* amorphous In-Zn-O with In:Zn = 2:1, In atom (bonded to 5 O; 3.04 Å from the defect) at interstitial H (charge +1; as a hydroxyl; nearest metals In at 2.6 Å, In at 2.7 Å, In at 3.0 Å, In at 3.1 Å and In at 3.1 Å): HSE06 on r2SCAN geometries (remark: such values missed their lab check, which had only other elements; a learned potential made the glass; includes a lasting rearrangement of the glass) ¹¹⁵In quadrupolar coupling constant C_Q 183 MHz
* alpha-Al₂O₃, vanadium at the aluminum position, charge 0, spin 1, about C3 symmetry, nucleus: O with 4 Al at 1.85 to 1.97 Å, 3.89 Å from the atom with the most spin, mean of 3 alike: HSE06 hybrid DFT ¹⁷O HFC principal value Aii (lowest in magnitude) -0.19 MHz, ¹⁷O HFC principal value Aii (second largest in magnitude) -0.23 MHz, oxygen-17 hyperfine interaction tensor eigenvalue farthest from zero -0.83 MHz, core-polarization contribution to the ¹⁷O isotropic hyperfine coupling constant 0.02 MHz
* OH-terminated α-cristobalite SiO₂(101) bearing 4.9 single Si–OH groups per square nanometer, C atom (bonded to 2 H and 2 C; one of 3 alike) of intact adsorbed Y(EtCp)3, surface coverage 0.61 nm⁻²: HSE06 ΔSCF on r2SCAN+rVV10 geometries (remark: its lab check passed, but had no case like this) C 1s binding energy (referenced to the vacuum level of the adsorbate-free surface, calibrated to one measured line) 290.06 eV
* O vacancy with added 2 H near the interface of Al-doped HfO2/SiO2 on Si(001), 0.5 Å into the amorphous SiO2 from interface 2, the first interface of SiO2 with HfO2: HSE06 hybrid DFT (remark: one site in one model; the passivant doesn't stay bonded at the defect) total spin magnetisation in charge state +2 0.00 μ_B
* As₂Se₃ in non-crystalline form, one NO molecule, at one supercell's bottleneck, with a closest N–Se contact of 2.66 Å and its centre 1.96 Å from the nearest atom of the empty host: r2SCAN+rVV10 (remark: a learned potential made the glass; the search can miss sites where the gas takes an electron or reacts) hop length 3.2 Å, maximum host-atom displacement between the endpoints of the migration step 1.6 Å, single-jump Ea from the less stable side (coarser settings) 0.17 eV, diffusion barrier of that individual hop from its more stable site, with coarser settings 0.43 eV
* vanadium nitride V₂N in P-31m, osmium diffusing by the vacancy mechanism, occupying the V lattice site, associated with a missing V atom: r2SCAN meta-GGA (remark: not checked against measurements; activation energies built on it missed their lab check) migration barrier within the (001) plane 2.94 eV, upper bound on the barrier to 3D long-range migration, Em 4.21 eV, highest saddle-point energy for solute jumps, relative to the most stable solute–vacancy pair 2.94 eV
* niobium nitride Nb₄N₃ in I4/mmm, Pd(N) defect, lowest-energy inequivalent site, rich limits bounded by the elemental phases or spontaneous vacancy formation, competing compounds not considered: r2SCAN meta-GGA (remark: not checked against measurements) heat of solution of bulk palladium at the Nb-rich limit 4.32 eV, heat of solution of bulk palladium at the N-rich limit 6.49 eV
* amorphous In-Ga-Zn-O (In:Ga:Zn = 3:2:1), H atom (neighbours Zn at 1.67 Å (which has 3 O), In at 2.02 Å (5 O); nearest O at 2.49 and 2.65 Å) at an O vacancy with one H 2.4 Å away (charge -1; as H on metal; the missing O was bonded to 1 In, 1 Ga and 2 Zn; the metals nearest to the vacant site are In at 1.7 Å, In at 1.9 Å, Ga at 2.5 Å, In at 2.5 Å and In at 3.4 Å): r2SCAN meta-GGA (remark: such values missed their lab check, which had only other elements; a learned potential made the glass; it may ionize in a larger cell; metals trap two of the electrons, and in HSE06 such forms are almost never as stable as charge +1) quadrupolar coupling C_Q(²H) 0.052 MHz, asymmetry parameter of the nuclear quadrupole interaction 0.30
* near-interface V_Al, SiO₂ on the polar faces of Al₀.₂₅Ga₀.₇₅N, distance into Al₀.₂₅Ga₀.₇₅N from interface 1 of 5.8 Å, interface 1 being the metal-polar (0001) face of Al₀.₂₅Ga₀.₇₅N against SiO₂, neighbours 4 N: r2SCAN meta-GGA (remark: one site in one model; the defect moves or rebonds away from this site; not converged with the cell's size; an unsure charge correction; a broken-symmetry spin state; the same calculation in HSE06 missed its lab check) effective correlation energy U_eff at charge state +2 -0.31 eV
* the aqueous cleavage of the Si-Si bond of SiF-Si at a corner of a ten-atom cage cut from silicon and capped with H, as on a (111) face (a cluster model of silicon) by NH2O⁻, 3 further explicit waters, etchant at 1 mol/L, associative path: LC-ωPBE-D3(BJ)/SMD//B3LYP-D4 (remark: this method missed its lab check) ΔGRC relative to isolated reactants (T = 25 °C) 24.8 kJ/mol, relative Gibbs energy of TS1 (Si-O formation, 25 °C, separated reactants taken as zero) 34.2 kJ/mol, ΔG of the first intermediate (adduct) vs. separated reactants at 25 °C -7.1 kJ/mol, Gibbs energy of the second transition state relative to the separated reactants (Si-O forms and Si-Si breaks, 25 °C) 55.4 kJ/mol, Gibbs energy of the 2nd intermediate with respect to the infinitely separated reactants at 25 °C (bond ruptured, new group attached to the centre) 40.5 kJ/mol, ΔG‡ for H transfer via TS3 measured from the separated reactants at 25 °C 35.9 kJ/mol
* SiO₂/Si(110), added S atom (bonded to 1 H at 1.34 Å and 1 Si at 2.11 Å with an angle of 95°; 2.8 Å into the amorphous SiO2 from the interface) at a Si dangling bond (backed by two O and one Si) with added SH (charge 0; 2.1 Å into the amorphous SiO2 from the interface) in a stack: r2SCAN ΔSCF on HSE06 geometries (remark: atoms' shifts narrowly missed their lab check; one small model of the interface) S 2p3/2 peak position in binding energy (zero at the Si VBM, one-point experimental calibration) 162.54 eV
* single In vacancy near where Al₂O₃ meets the As-terminated (001) face of In₀.₅Ga₀.₅As, 5.4 Å into the In₀.₅Ga₀.₅As from interface 2, lower As-terminated (001) In₀.₅Ga₀.₅As surface against Al₂O₃, 4 As nearest neighbours: HSE06 hybrid DFT (remark: one site in one model; the defect moves or rebonds away from this site; this method missed its lab check) a_iso (115In, atom with the most spin, q = +2) 5003.3 MHz
* hydroxylated bixbyite In2O3(111), with 3.4 bridging OH per nm², reaction OH* + HCOOH → O2CH* + H2O (surface group's replacement), 1.78 nm² cell: r2SCAN+rVV10 (remark: a more strongly bound state lies off this path) ΔZPE_ads before reaction 0.04 eV
* the reaction Ru(EtCp)(dmpd)* + O* → Ru(CH3C(CH2)CHC(CH2)CH2)(EtCp)* + OH* on Ru(10-15), dmpd: 2,4-dimethylpentadienyl: harmonic transition-state theory on optB88-vdW//rev-vdW-DF2 (remark: the same calculation in rev-vdW-DF2 missed its lab check on barriers; an adsorbate's ring lies on the surface, and has nearly left its metal; the barrier may be far too high, as the path may not begin at the reactant's lowest pose) 300 °C reverse rate constant per site at unit coverages, log10(k/s⁻¹) -12.2
* rearranged form of bare C54-TiSi2(001), after adsorbing 11.5 S per nm², reaction H2S(g) → S(surface) + H2(g), 1.57 nm² cell: rev-vdW-DF2//r2SCAN+rVV10 (remark: not checked against measurements; a rebuilt layer, which a real surface needn't reach) coverage-averaged reaction energy, 0 → this coverage -1.38 eV
* MFM capacitor at V = 0 (film: Pca21 ZrO₂ (001), both electrodes: TiN (111) with Ti termination), 8 cation planes thick, rock-salt TiN strained to fit the film, abrupt single-domain model, polarization counted from cubic fluorite, with 1 O removed for each outermost cation at its top interface, at the top electrode: r2SCAN+rVV10 (remark: this method missed its lab check; a band edge is near the Fermi level in r2SCAN+rVV10, so carriers may spill into the film; electrons in the film probably pin an interface's barrier; includes any change in the interface's bonding) ΔΦB for electrons (P away from electrode − P toward electrode) 0.99 eV
* amorphous Ga-Zn-O with Ga:Zn = 1:1, Zn atom (bonded to 5 O; 3.63 Å from the defect) at an O vacancy (charge 0; the missing O was bonded to 1 Ga and 2 Zn; nearest metals Ga at 1.5 Å, Zn at 1.6 Å, Zn at 1.7 Å, Zn at 3.5 Å and Zn at 3.6 Å): r2SCAN meta-GGA (remark: not checked against measurements; a learned potential made the glass; with the core hole its sign may differ) Zn 1s XPS binding energy shift (initial-state approximation) referenced to the mean of all Zn sites in the defect-free film -0.27 eV, initial-state Zn 1s core-level binding energy shift relative to the same atom in the defect-free structure -0.04 eV
* cyclic adsorbate C(CH₃)(SiI₃)CHCHCHCH on the Si termination of HfSi(210) (lattice constants a > c > b): optB88-vdW//rev-vdW-DF2 (remark: the same calculation in rev-vdW-DF2 missed its lab check on binding energies; an adsorbate has partly split; some starts fell apart, so it may be short-lived) G_ads (harmonic), 10 Pa, 200 °C -1.00 eV, G_ads (harmonic), 10 Pa, 300 °C -0.70 eV, G_ads (harmonic), 10 Pa, 400 °C -0.40 eV
* amorphous In-Ga-O with In:Ga = 1:5, Ga atom (neighbours O at 1.83, 1.84, 1.99 and 2.26 Å; H at 1.57 Å; nearest metal In at 3.05 Å; 1.57 Å from the defect) at interstitial H (charge -1; as H on metal; nearest metals Ga at 1.6 Å, In at 2.1 Å, Ga at 3.0 Å, Ga at 3.0 Å and Ga at 3.3 Å): HSE06 ΔSCF on r2SCAN geometries (remark: not checked against measurements; a learned potential made the glass; usually not the lowest form at this charge; without the cell's charged background, about 0.2 eV higher per unit of positive charge) Ga 2p core-level binding energy shift relative to the Ga average in the defect-free film -0.56 eV
* freestanding (100)-oriented Hf₀.₅Zr₀.₅O₂ thin film 6 cation layers thick, cut from the ferroelectric orthorhombic Pca2_1 phase, polar direction c, Hf and Zr on alternate planes, 1×2 cell, adsorbate-free, 2 In on the Hf sublattice with 1 O vacancy per 51 Å² cell, dopants in the innermost layers: r2SCAN on r2SCAN+rVV10 geometries (remark: not checked against measurements; the doped film is only metastable; includes a rearrangement of a face; its sign can depend on which middle layer the dopants took) doping-induced change in the vacuum-level step (face with the higher undoped vacuum level minus face with the lower) -0.38 eV
* hydroxylated wz-ZnO(0001) (5.6 μ-OH nm⁻²), surface Zn atom (bonded to 4 O; 1.2 Å below the adsorbate-free surface's top heavy atom; one of 3 alike) beside reacted B2H6 (rearranged), surface coverage 0.92 nm⁻²: r2SCAN ΔSCF on r2SCAN+rVV10 geometries (remark: its lab check passed, but had no case like this; the slab has an unscreened polarization field; the slab's own field lowers the top's lines by roughly 0.2 eV against the substrate's; other products may be lower) XPS chemical shift of Zn 2p3/2 from the substrate component 0.48 eV, Zn 2p3/2 BE shift from the substrate line (initial-state part only) 0.28 eV
* SiBr₄ + SiF₂ → SiBr₃SiBrF₂ (insertion, gas phase): transition-state theory with Eckart tunneling on PW6B95-D3(BJ)//ωB97X-D3(BJ) (remark: the same calculation in ωB97M-V missed its lab check on rates; may be far slower at low pressure) decadic logarithm of the reaction rate constant in cm³ per molecule per second at 100 °C in the high-pressure limit -21.6, decadic logarithm of the reaction rate constant in cm³ per molecule per second at 200 °C in the high-pressure limit -20.1, decadic logarithm of the reaction rate constant in cm³ per molecule per second at 300 °C in the high-pressure limit -19.1, decadic logarithm of the reaction rate constant in cm³ per molecule per second at 400 °C in the high-pressure limit -18.3
* ferroelectric orthorhombic HfO₂, Sc(Hf)–Si(Hf) complex, charge 0, spin 1/2, about C1 symmetry, nucleus: O with 1 Si at 1.86 Å and 2 Hf at 2.09 to 2.21 Å, 2.28 Å from the atom with the most spin: PBEsol on HSE06 geometries (remark: a lower, rearranged state exists; the electron may be partly the host's own) ¹⁷O isotropic hyperfine coupling constant -28.9 MHz, ¹⁷O anisotropic hfi parameter (A∥ − a)/2 -37.4 MHz, ¹⁷O quadrupole coupling constant -2.86 MHz, atomic spin population (Voronoi partitioning) 0.234 electrons
* ordered Hf₀.₅Zr₀.₅O₂ in Pc, C(O)–Y(Zr) complex, polar orthorhombic phase, Hf and Zr in alternate (001) planes, charge +2, spin 1/2, on the O site with 2 Hf and 2 Zr at a mean 2.19 Å, about C1 symmetry, nucleus: Zr with 6 O at 2.06 to 2.19 Å and 1 C at 2.34 Å, 2.34 Å from the atom with the most spin: HSE06 hybrid DFT (remark: the isotropic part lacks core polarization) Zr-91 spin-dipolar hyperfine constant A_dip (A∥ = A_iso + 2A_dip) -5.26 MHz
* amorphous In-Ga-Zn oxide (In:Ga:Zn = 2:3:1), O atom (bonded to 1 In, 1 Ga and 1 Zn; 3.64 Å from the defect) at an O vacancy (charge 0; the missing O was bonded to 2 In, 1 Ga and 1 Zn; nearest metals In at 1.9 Å, Ga at 2.2 Å, Zn at 2.4 Å, In at 2.8 Å and Ga at 3.5 Å): r2SCAN meta-GGA (remark: such values missed their lab check; a learned potential made the glass) ¹⁷O QCC (C_Q) 3.53 MHz, asymmetry parameter of the nuclear quadrupole interaction 0.44
* interstitial H in amorphous In-Hf-O with an In/Hf atomic ratio of 5/1, mean value over the sites: HISS + transition-state theory with r2SCAN prefactors (remark: a learned potential made the glass; not checked against measurements; in r2SCAN it would probably ionise first at some sites) order of magnitude (log10) of the per-second rate of the lowest-barrier H hop among the metals at 100 °C, charge state -1 0.7, order of magnitude (log10) of the per-second rate of the lowest-barrier H hop among the metals at 250 °C, charge state -1 4.3, order of magnitude (log10) of the per-second rate of the lowest-barrier H hop among the metals at 400 °C, charge state -1 6.3
* gas-phase protolysis MoH2Cp2 + H2O2 → MoH(OOH)Cp2 + H2: PW6B95-D3(BJ)//ωB97X-D3(BJ) (remark: the same calculation in ωB97M-V missed its lab check on activation energies) Δ‡H at 298 K (singlet PES, referenced to separated reactants) 186.8 kJ/mol
* structurally distorted (100)-oriented cubic TaN with a bare surface, Si atom (bonded to 2 H and 2 N, and to N of the surface) of intact adsorbed SiH2(NEt2)2, surface coverage 0.65 nm⁻²: PBEsol ΔSCF on r2SCAN+rVV10 geometries (remark: not checked against measurements; the thin slab distorts; the surface is metastable, as it has a lower form; the slab is probably too thin, so it may be 0.4 eV off) core-level Si 2p3/2 binding-energy shift (relative to Si bonded to 2 H and 2 N in gaseous SiH2(NEt2)2, after adding the adsorbate-free surface's work function) -0.54 eV
* Si₃N₄ with an overlayer of SiO₂, N atom (bonded to 2 Si at 1.73 to 1.76 Å and 1 P at 1.76 Å; bonded to the added P; 1.9 Å into the amorphous Si3N4 from the interface) at a Si dangling bond (backed by three N) with P in place of the Si (charge 0; 2.1 Å into the amorphous Si3N4 from the interface) in a stack: HSE06 hybrid DFT (remark: one small model of the interface) q_IAO(N) in the ground state -1.05 e
* reaction Rh(hfac)(CO)2* → Rh(CO)2* + hfac* on Rh(111) precovered with 23.5 B per nm², 1.57 nm² cell, hfac: hexafluoroacetylacetonate: rev-vdW-DF2 (remark: this method missed its lab check on clean surfaces' barriers; the surface itself rearranges; the layer has a lower arrangement that the search missed; the saddle has no imaginary mode on a rigid slab; the search may have missed a lower arrangement of the layer; DFT didn't follow the whole path; an earlier saddle may be higher) energy barrier for the surface reaction from the adsorbed initial state 0.36 eV
* Si(100)-(2×1) with every dimer capped by one OH and one H, the OH groups aligned on one side of the row, N atom (in a molecule with no bond to the surface; bonded to N and C; accepting an H bond from O) of intact adsorbed benzotriazole, surface coverage 0.85 nm⁻²: r2SCAN ΔSCF on r2SCAN+rVV10 geometries (remark: not checked against measurements; the surface is metastable, as it has a lower form; less sure, as electrons probably drifted into a level that the hole pulls down) core-level N 1s binding-energy shift (relative to N bonded to N and C in gaseous benzotriazole) -0.28 eV, final-state (screening) part of the N 1s shift (relative to N bonded to N and C in gaseous benzotriazole) -1.37 eV
* Si₂Cl₆* → SiCl₂SiCl₃* + Cl* on CoSi₂(111), Si-terminated, 3.6 CO nm⁻² precoverage, in-plane cell area 1.12 nm²: rev-vdW-DF2 dTS(Si-Cl), breaking bond 2.47 Å, modulus of the imaginary harmonic frequency of the transition structure on a rigid slab 132 cm-1, net adsorbate charge at the transition state from Bader analysis -0.33 e, ZPE difference between transition state and initial state -0.03 eV